Simulation summary

Within SevenNet-0 (machine-learned potential), TaWCo9Cu (space group R3m) is found to have a Voigt–Reuss–Hill shear modulus of 58.26 GPa, an E_Hill of 160.2 GPa, an elastic stiffness coefficient c11 of 313.0 GPa, an elastic stiffness coefficient c12 of 200.1 GPa, an elastic stiffness coefficient c13 of 153.5 GPa and an elastic stiffness coefficient c33 of 294.0 GPa.
HfV2NiSi4 (space group Pm) was studied in MACE-MPA-0 (machine-learned potential), where its Voigt–Reuss–Hill shear modulus equals 46.36 GPa, its E_Hill equals 126.5 GPa, its ν (Hill average) equals 0.365, its aggregate compressional wave velocity VP equals 5.643 km/s, its S-wave velocity of the polycrystalline material equals 2.604 km/s and its Debye temperature ΘD from the average sound velocity equals 364.9 K.
Ti3Zn5 (space group Pmmm) was studied in PET-OMat-S (machine-learned potential), where its Voigt–Reuss–Hill shear modulus equals 42.67 GPa, its E_Hill equals 112.4 GPa, its ν (Hill average) equals 0.317, its aggregate compressional wave velocity VP equals 4.998 km/s, its S-wave velocity of the polycrystalline material equals 2.588 km/s and its Debye temperature ΘD from the average sound velocity equals 347.2 K.
Within MACE-MPA-0 (machine-learned potential), PbZnSe2 (space group Pmc2_1) (remark: doubtful: the cell is unstable against strain in DFT) is found to have a Voigt–Reuss–Hill shear modulus of 6.02 GPa, an E_Hill of 16.52 GPa, a ν (Hill average) of 0.371, an aggregate compressional wave velocity VP of 2.260 km/s, a S-wave velocity of the polycrystalline material of 1.022 km/s and a Debye temperature ΘD from the average sound velocity of 109.2 K.
Cu3VSSe3 (space group R3m) was studied in PET-OMat-S+D3(BJ) (machine-learned potential), where its Voigt–Reuss–Hill shear modulus equals 23.80 GPa, its E_Hill equals 60.62 GPa, its elastic stiffness coefficient c11 equals 77.80 GPa, its elastic stiffness coefficient c12 equals 29.13 GPa, its elastic stiffness coefficient c13 equals 30.71 GPa and its elastic stiffness coefficient c33 equals 65.76 GPa.
Co2Ag3Ru3 (space group Amm2) was studied in MACE-MPA-0 (machine-learned potential) (remark: doubtful: it relaxed to a cell whose proportions differ from the given one's by over 8%), where its Voigt–Reuss–Hill shear modulus equals 47.03 GPa, its E_Hill equals 127.9 GPa, its ν (Hill average) equals 0.360, its aggregate compressional wave velocity VP equals 4.496 km/s, its S-wave velocity of the polycrystalline material equals 2.102 km/s and its Debye temperature ΘD from the average sound velocity equals 288.8 K.
ordered In0.8Al0.2P0.6Sb0.4 (space group Imm2) was studied in PET-MAD-S 1.6 (machine-learned potential), where its Voigt–Reuss–Hill shear modulus equals 27.18 GPa, its E_Hill equals 70.38 GPa, its ν (Hill average) equals 0.295, its Vickers hardness HV from an empirical formula equals 4.104 GPa, its aggregate compressional wave velocity VP equals 4.376 km/s and its S-wave velocity of the polycrystalline material equals 2.361 km/s.
Within SevenNet-0 (machine-learned potential), ordered MnSe0.75S0.25 (space group P-43m) (remark: not the ground state) is found to have a Voigt–Reuss–Hill shear modulus of 14.62 GPa, an E_Hill of 40.30 GPa, an elastic stiffness coefficient c11 of 66.77 GPa, an elastic stiffness coefficient c12 of 49.20 GPa, an elastic stiffness coefficient c44 of 20.58 GPa and a ν (Hill average) of 0.378.
C4Cl4S3 (space group P-1) was studied in r2SCAN+D3(BJ), where its Voigt–Reuss–Hill shear modulus equals 4.90 GPa, its E_Hill equals 12.75 GPa and its ν (Hill average) equals 0.301.
Ti5Co6Ni (space group Immm) was studied in EAM (force field) (remark: doubtful: it relaxed to a cell whose proportions differ from the given one's by over 8%), where its Voigt–Reuss–Hill shear modulus equals 41.10 GPa, its E_Hill equals 112.5 GPa, its ν (Hill average) equals 0.368, its aggregate compressional wave velocity VP equals 5.468 km/s, its S-wave velocity of the polycrystalline material equals 2.496 km/s and its Debye temperature ΘD from the average sound velocity equals 350.3 K.
Within GGA-PBEsol, Li2NbVS4 (space group P-6m2) (using the Li2NbVSe4 cell parameters) is found to have a Voigt–Reuss–Hill shear modulus of 37.07 GPa, an E_Hill of 86.49 GPa, an elastic stiffness coefficient c11 of 130.3 GPa, an elastic stiffness coefficient c12 of 25.03 GPa, an elastic stiffness coefficient c13 of 3.97 GPa and an elastic stiffness coefficient c33 of 79.82 GPa.
Nb4Ag (space group Fmmm) was studied in MACE-MPA-0 (machine-learned potential), where its Voigt–Reuss–Hill shear modulus equals 45.86 GPa, its E_Hill equals 126.1 GPa, its ν (Hill average) equals 0.374, its aggregate compressional wave velocity VP equals 5.098 km/s, its S-wave velocity of the polycrystalline material equals 2.284 km/s and its Debye temperature ΘD from the average sound velocity equals 292.1 K.
HgCd3S3Te (space group P3m1) was studied in PET-MAD-S 1.6+D3(BJ) (machine-learned potential), where its Voigt–Reuss–Hill shear modulus equals 14.09 GPa, its E_Hill equals 38.87 GPa, its elastic stiffness coefficient c11 equals 73.98 GPa, its elastic stiffness coefficient c12 equals 46.59 GPa, its elastic stiffness coefficient c13 equals 39.96 GPa and its elastic stiffness coefficient c33 equals 83.32 GPa.
Within PET-MAD-S 1.6 (machine-learned potential), Cs3RhClF5 (space group Cm) is found to have a Voigt–Reuss–Hill shear modulus of 8.09 GPa, an E_Hill of 20.09 GPa, a ν (Hill average) of 0.241, an aggregate compressional wave velocity VP of 2.457 km/s, a S-wave velocity of the polycrystalline material of 1.435 km/s and a Debye temperature ΘD from the average sound velocity of 158.5 K.
Within PET-OMat-S (machine-learned potential), SrMoF6 (space group Fm-3m) is found to have a Voigt–Reuss–Hill shear modulus of 17.68 GPa, an E_Hill of 47.25 GPa, an elastic stiffness coefficient c11 of 125.5 GPa, an elastic stiffness coefficient c12 of 9.32 GPa, an elastic stiffness coefficient c44 of 5.61 GPa and a ν (Hill average) of 0.336.
Within r²SCAN, Pb2Ta2O7 (space group Fd-3m) (using the Ca2Ta2O7 cell parameters) is found to have a Voigt–Reuss–Hill shear modulus of 98.68 GPa, an E_Hill of 259.3 GPa, an elastic stiffness coefficient c11 of 334.3 GPa, an elastic stiffness coefficient c12 of 181.0 GPa and an elastic stiffness coefficient c44 of 116.8 GPa.